Calculated properties

InGaC3N6 [R3c]
functional: rev-vdW-DF2
remark: doubtful: it includes the strain energy of another functional's geometry
energy of mixing from Ga2C3N6 and In2C3N6 in the R-3c structure: 6.585 meV/atom